First-principles data

In the lab, NbRh (phase not stated) shows a band gap of 0 eV (a metal, no gap). HSE06 predicts that NbRh in P2/m has a calculated band gap Eg of 0.00 eV.
PET-OMAD-S+D3(BJ) (machine-learned potential) predicts that LiCaZrAu in F-43m has a formation enthalpy of -0.19 eV/atom.
r2SCAN+D3(BJ)-ATM predicts that LaAgAlSi2 in I4mm has a density of states within about 0.2 eV of the Fermi energy of 0.231 states/eV per atom.
WC predicts that Sc2RuNi in Fm-3m has a density of states within about 0.2 eV of the Fermi energy of 0.436 states/eV per atom, an average Fermi velocity of 4.330 10⁵ m/s, a GH of 59.35 GPa, a VRH-averaged elastic modulus E of 155.9 GPa, an elastic stiffness constant C11 of 215.1 GPa and an elastic stiffness constant C12 of 101.8 GPa.
PET-OMat-S+D3(BJ) (machine-learned potential) predicts that Zr3SSe5 in P3m1 (biaxial ε∥ = +1%, (0001) plane) (remark: without LO-TO splitting) has an ω_max(Γ) of 306 cm⁻¹.
rev-vdW-DF2 gives BiSbOS2 in Ima2 (remark: doubtful: it includes the strain energy of another functional's geometry) a formation enthalpy of -0.71 eV/atom.
PET-OMat-S (machine-learned potential) gives MgCd2Sn2Se5 in R3m a GH of 24.68 GPa, a VRH-averaged elastic modulus E of 64.22 GPa, an elastic stiffness constant C11 of 83.70 GPa, an elastic stiffness constant C12 of 34.13 GPa, an elastic stiffness constant C13 of 40.78 GPa and an elastic stiffness constant C33 of 85.74 GPa.
BEEF-vdW predicts that Cd2HgS2Se in P1 has a directional harmonic mean hole mass ⟨1/mh*⟩⁻¹ of 0.849 m0 and an enthalpy of mixing ΔH_mix from the C2 end members Hg3S2Se and Cd3S2Se of 15.93 meV atom⁻¹.